Computed values

MgH2 (Pnma) by DFT (LDA) (remark: doubtful: it includes the strain energy of another functional's geometry) => energy relative to the Pbcn structure 48.28 meV/atom
calcium magnesium germanide CaMgGe (F4̄3m), -3% biaxial strain in the (111) plane, other dimensions held by GW (G0W0 from PBE) => calculated smallest direct gap 1.560 eV
CaAgAs (P63/mmc), on the lattice of CaAuAs by DFT (PBE) (remark: without LO-TO splitting) => highest zone-center phonon 220 cm-1
Ta₂NbPS₁₀ (Pmm2) by DFT (LDA) (remark: doubtful: the cell's symmetry or starting geometry may have kept it from a lower structure) => volume 21 Å³/atom